First-principles data

Within rev-vdW-DF2, the reaction Ru(cyclo[CH2CHCHCHCHCH])(CO)3* → Ru(CO)3* + cyclo[CH2CHCHCHCHCH]* on Ru(0001) (remark: this method missed its lab check; the saddle is mainly another motion than the bond's breaking) is found to have an intrinsic activation energy of the surface step, from the adsorbed reactant of 0.12 eV.

Within RPBE//rev-vdW-DF2, the reaction BH3* → BH2* + H* on Mo(110) is found to have an intrinsic activation energy of the surface step, from the adsorbed reactant of 0.35 eV and a saddle-point energy with respect to the gaseous reactant of -2.09 eV.